Calculated properties

In,Ta co-doped antipolar orthorhombic Pbca ZrO2 with 12.5% In and 12.5% Ta on the cation sites (σ = 0, single SQS configuration, Zr24In4Ta4O64) was studied in LDA (remark: not checked against measurements), where its energy referenced to the polar Pca21 structure equals -13.3 meV per formula unit.

Within PBEsol, monoclinic Hf0.5Zr0.5O2 (P21/c) alloyed with Al and Ta at 3.12% and 3.12% of the metal sites, respectively (σ = 0, single SQS configuration, Hf15Zr15AlTaO64) (remark: not checked against measurements) is found to have an energy referenced to the polar Pca21 structure of -57.9 meV per formula unit.

Within r²SCAN+rVV10, antipolar o-Hf0.5Zr0.5O2 (Pbca) with uncompensated V_O on 1.56% of O sites (σ = 0, single SQS configuration, Hf16Zr16O63) (remark: not checked against measurements) is found to have an energy referenced to the polar Pca21 structure of -18.2 meV per formula unit.

Within PBEsol, t-phase Hf0.5Zr0.5O2 (P42/nmc) with 18.8% Sm (cation-site basis) and 4.69% compensating O vacancies (O-site basis) (σ = 0, single SQS configuration, Hf13Zr13Sm6O61) (remark: the same calculation in r2SCAN+rVV10 missed its lab check; the polar phase is strongly distorted; a more distorted form of the stress-free polar phase is lower; the tetragonal cell is distorted, and is tetragonal only on average; nearer to cubic than to tetragonal) is found to have an energy referenced to the polar Pca21 structure of -84.9 meV per formula unit.

Within LDA, antipolar orthorhombic (Pbca) ZrO2 with Sc on 6.25% of the cation sites and F on 3.12% of the anion sites (stress-free, one quasi-random Zr30Sc2O62F2 cell) (remark: not checked against measurements) is found to have an energy referenced to the polar Pca21 structure of -12.1 meV per formula unit.

Within r²SCAN, Ba-doped antipolar orthorhombic Pbca ZrO2 with 3.12% Ba on the cation sites and 1.56% charge-compensating O vacancies on the O sites (σ = 0, single SQS configuration, Zr31BaO63) (remark: not checked against measurements) is found to have an energy referenced to the polar Pca21 structure of -11.2 meV per formula unit.

Within LDA, antipolar orthorhombic (Pbca) HfO2 with Al on 6.25% of the cation sites, compensating vacancies on 1.56% of the O sites and uncompensated vacancies on 1.56% of the O sites (stress-free, one quasi-random Hf30Al2O62 cell) (remark: not checked against measurements) is found to have an energy referenced to the polar Pca21 structure of 12.0 meV per formula unit.

antipolar orthorhombic (Pbca) HfO2 with Ta on 12.5% of the cation sites and compensating vacancies on 3.12% of the cation sites (stress-free, one quasi-random Hf27Ta4O64 cell) was studied in r²SCAN (remark: not checked against measurements), where its energy referenced to the polar Pca21 structure equals -17.4 meV per formula unit.

tetragonal (P42/nmc) Hf0.5Zr0.5O2 with Bi on 12.5% of the cation sites and compensating vacancies on 3.12% of the O sites (stress-free, one quasi-random Hf14Zr14Bi4O62 cell) was studied in HSE06 on r²SCAN+rVV10 geometries (remark: the same calculation in r2SCAN+rVV10 missed its lab check; the tetragonal cell is distorted, and is tetragonal only on average), where its energy referenced to the polar Pca21 structure equals -5.8 meV per formula unit.

Within PBEsol, aluminum–cerium co-doped tetragonal HfO2 (P42/nmc), on 6.25% and 3.12% of cation sites respectively, with 1.56% of O sites vacant as compensation (σ = 0, single SQS configuration, Hf29Al2CeO63) (remark: the same calculation in r2SCAN+rVV10 missed its lab check; the tetragonal cell is distorted, and is tetragonal only on average) is found to have an energy referenced to the polar Pca21 structure of -0.6 meV per formula unit.

t-phase ZrO2 (P42/nmc) with 9.38% Be (cation-site basis) and 4.69% compensating O vacancies (O-site basis) (σ = 0, single SQS configuration, Zr29Be3O61) was studied in PBEsol (remark: the same calculation in r2SCAN+rVV10 missed its lab check; a more distorted form of the stress-free polar phase is lower; the tetragonal cell is distorted, and is tetragonal only on average), where its energy referenced to the polar Pca21 structure equals -101.5 meV per formula unit.

Within HSE06 on r²SCAN+rVV10 geometries, Ca,Mo co-doped antipolar orthorhombic Pbca HfO2 with 6.25% Ca and 6.25% Mo on the cation sites (σ = 0, single SQS configuration, Hf28Ca2Mo2O64) (remark: not checked against measurements) is found to have an energy referenced to the polar Pca21 structure of -7.0 meV per formula unit.